Simulation summary

formula & system & theory & remark & result \\
\hline
interstitial C at the asymmetric 52.2° grain boundary (3 -4 0)/(2 -11 10) (Σ75) in bcc W & site ranked 2 of 135 from the most stable by a learned potential, 0.66 solute atoms per nm² & LAK + Landauer transport & the same calculation in r2SCAN missed its lab check on pure metals' clean boundaries & solute-induced increase in specific grain boundary resistance -0.050 fΩ m²; area-specific resistance 1.95 fΩ m²; electron reflection coefficient R (mean), (3 4̄ 0) side incidence 58.2 %; electron reflection coefficient R (mean), (2 1̄1 10) side incidence 58.0 %; conductance per area from the Landauer formula 0.2971 ×10¹⁵ S/m² \\
gas-phase dissociation GaH(OiPr) → Ga(OiPr) + H & - & r²SCAN-D4//ωB97X-D3(BJ) & not checked against measurements & energy required to break the bond at T = 0 K 1.20 eV \\
O-vacancy defect near the interface of an amorphous SiO₂ film on amorphous InGaZnO₄ (model #2) & 1.3 Å into the amorphous InGaZnO4 from interface 2, total charge +1, reaction: H in the O vacancy → the vacancy + H on a nearby anion & HISS + transition-state theory with a kT/h prefactor & one path at one site in one model; not checked against measurements & base-10 logarithm of the zero-point-corrected forward rate in s⁻¹ at 125 °C -3.0; base-10 logarithm of the zero-point-corrected forward rate in s⁻¹ at 400 °C 3.8 \\
MoO₂Cl₂ adsorbed on the Mo(111) surface & - & RPBE//rev-vdW-DF2 & the same calculation in rev-vdW-DF2 missed its lab check; some starts fell apart, so it may be short-lived & adsorption energy (negative values indicate binding) -4.25 eV; formation energy taking Mo(s), HCl(g), H₂O(g) and H₂(g) as the reference states -5.00 eV \\